Computed values

[HSE06 hybrid DFT] As on Ga's site near the interface of Al2O3 on cation-terminated In0.5Ga0.5As(001), 9.3 Å into the In0.5Ga0.5As from interface 2, the lower cation-terminated (001) face of In0.5Ga0.5As against Al2O3, at a site bonded to 4 As (remark: one site in one model): total spin magnetization in charge state +2 = 0.00 μB, shortest bond length of the As atom, to As, charge state +2 = 2.485 Å, net atomic charge on the As atom from IAO population analysis, charge state +2 = 0.33 e
[r²SCAN+rVV10//rev-vdW-DF2] reaction Si3H8* → SiH3SiHSiH3* + H* on Si-terminated MnP-type RhSi(011) (axes b < a < c) precovered with 4.4 PF3 per nm², 1.58 nm² cell (remark: the same calculation in rev-vdW-DF2 missed its lab check on clean surfaces' barriers; the clean surface was searched harder than the layer; it binds differently on the clean surface): difference in gas-referenced transition-state energy between the covered and clean surfaces (covered − clean) = 0.22 eV
[r2SCAN meta-GGA] zinc blende GaP, Te replacing P next to Mg replacing Ga, in its lowest form at each charge (remark: not checked against measurements): minimum principal component of the elastic dipole tensor for q = 0 (positive = expansive) = 10.1 eV, middle principal value of the elastic dipole tensor P_ij at q = 0 (positive = expands the crystal) = 12.8 eV, maximum eigenvalue of the elastic dipole tensor P_ij for q = 0 (positive = expansive) = 12.8 eV
[HSE06 (partly with r²SCAN force constants) + T-matrix and Boltzmann transport] 4H-SiC [P63mc], Mn on C's site, 4H polytype, quasi-cubic (k) C site, charge +1, 2 unpaired electrons, Mn relaxed off the site, like an interstitial beside a vacancy, no free-carrier scattering, 1e20 defects/cm³, averaged over directions (remark: the same calculation in r2SCAN missed its lab check on dopants that give free carriers; the defect's scattering is probably a little low; leaves out scattering by the defect's spin or reorientation; from a small supercell, whose images affect the defect strongly): decrease in the lattice contribution to the thermal conductivity at 300 K = 66 %, excess thermal resistivity at 300 K = 4.1 m K/kW
[r²SCAN+rVV10] β-Si3N4 (0001) facet functionalized with NH2 at 6.0/nm² and NH at 6.0/nm², C atom (in C6H18N3Zr; bonded to 2 H, N and C; one of 2 alike) of the adsorbed product of the step N-Zr(NEtMe)3* + NH3 → N-Zr(NH2)(NEtMe)2* + HNEtMe (earlier: Zr(NEtMe)4 binds at N-H and loses NEtMe as HNEtMe), coverage 0.67 per nm² (remark: the product may have lower forms): carbon–hydrogen bond length = 1.10 Å, carbon–nitrogen bond length = 1.45 Å, bond length d(C-C) = 1.53 Å, height z (z = 0 at the top heavy atom of the adsorbate-free surface) = 2.8 Å
[GGA-PBEsol] amorphous InGaZnO4 with 6.9 OH/nm², band of the Hf-O stretch of O bonded to Hf and two Zn (mixed with the Zn-O stretch of O bonded to Hf and two Zn; skeletal bend at Zn bonded to four O; one mode per cell) at the reacting site after the step O-HfCl3* + H2O → O-HfCl2(OH)* + HCl (earlier: HfCl4 binds at O-H and loses Cl as HCl), 1.2 nm² cell (remark: not checked against measurements; one small patch, and a learned potential made the glass; other bonds also changed, which the equation doesn't show; the product may have lower forms): IR intensity per cell with the field normal to the surface = 16 km/mol
[HSE06-D3(BJ) on r²SCAN+rVV10 geometries] a bilayer of GaSe-type GaInSe2 (Se-In-Ga-Se from the bottom) on GaSe-type GaInSe2 (Se-Ga-In-Se from the bottom) in AbbA AbbA stacking, sites lettered from the bottom, anions in capitals (remark: not checked against measurements; sensitive to the layer spacing, which this method didn't relax): stacking energy relative to AbbA BccB = 116.94 meV per unit cell
[r²SCAN on r²SCAN+rVV10 geometries] vacuum-separated ZrO2 (001) slab containing 6 cation planes and constructed from the non-centrosymmetric orthorhombic structure (space group Pca2_1), polar axis c, 1×2 cell, with 2 × (OH⁻ added on the positive face and H⁺ added on the negative face), doped with 1 La for Zr and 1 F for O per 53 Å² cell, dopants in the middle layers (remark: not checked against measurements; includes a rearrangement of a face; sensitive to the arrangement of H; its sign can depend on which middle layer the dopants took): Δ[E_vac(+P face) − E_vac(−P face)] on doping = -1.03 eV
[RPBE on r²SCAN geometries] amorphous Ru72B28 with one added Ti atom, relaxed from the largest voids, mean over sites (remark: not checked against measurements; a learned potential made the glass): heat of solution relative to bulk Ti = -0.95 eV
[RPBE ΔSCF on r²SCAN+rVV10 geometries] clean W(110) surface, surface W atom (bonded to 10 W, and to C of the adsorbate; level with the adsorbate-free surface's top heavy atom; one of 3 alike) beside reacted CF2 (split into CF (on W) and F (on W)), coverage 0.88 per nm² (remark: its lab check passed, but had no case like this; other products may be lower): W 4f7/2 core-level binding energy relative to E_F (calibrated against one experimental peak) = 31.18 eV, ΔE_B(W 4f7/2) relative to the substrate line = -0.21 eV
[RPBE//rev-vdW-DF2] the reaction AlClI2* → AlI2* + Cl* on Al-terminated Ni2Al3(10-11): E_a from the adsorbed reactant = 0.39 eV, saddle-point energy with respect to the gaseous reactant = -1.57 eV
[r²SCAN+rVV10//rev-vdW-DF2] reaction Ru(C2H5)Cp(CO)2* → Ru(C2H4)Cp(CO)2* + H* on Ru(10-15) precovered with 8.9 O per nm², 1.69 nm² cell (remark: the same calculation in rev-vdW-DF2 missed its lab check on clean surfaces' barriers; the layer rearranges into a higher form than its reference, and a lower one may exist; the layer has a lower arrangement that the search missed; the search may have missed a lower arrangement of the layer; further bonds break past the saddle): E_a from the adsorbed reactant = 1.41 eV
[PBEsol on HSE06 geometries] polar orthorhombic HfO2 [Pca21], Si replacing Hf next to Mg replacing Hf, charge -1, spin 1/2, about C1 symmetry, nucleus: Hf with 7 O at 2.05 to 2.32 Å, 3.45 Å from the atom with the most spin (remark: this charge is never the stable one; the electron may be partly the host's own): Voronoi atomic spin population ρ = -0.001 electrons
[HSE06 hybrid DFT] wurtzite ZnO, Zn-site vacancy next to Ag replacing Zn, net spin 2 μB at charge +1 and 1 μB at charge 0 (remark: the spin is unsure): ΔQ in the one-dimensional configuration coordinate diagram (+1/0) = 3.15 amu^½ Å, maximum atomic displacement between charge states +1 and 0 = 0.20 Å
[HSE06-D3(BJ)//r²SCAN+rVV10] (2×1) Si(100) with one iodine atom chemisorbed on each atom of the surface dimers, etch step (*Si)2(*SiI)SiI + F2(g) → (*Si)2SiIF + *SiIF (F2 breaking the Si-Si dimer bond), 1.18 nm² cell (remark: not checked against measurements; includes the strain of a crowded layer): reaction energy from separated reactants to product at the most favorable site found = -6.74 eV
[HSE06 hybrid DFT] θ-Al2O3 [C2/m], N on O's site next to a vacancy of Al, charge +3, spin 1/2, on the Al site with 4 O at a mean 1.77 Å and the O site with 3 Al at a mean 1.83 Å, about Cs symmetry, nucleus: O with 3 Al at 1.78 to 1.86 Å, 3.75 Å from the atom with the most spin: p-orbital spin population in the atom's PAW sphere = 0.007 electrons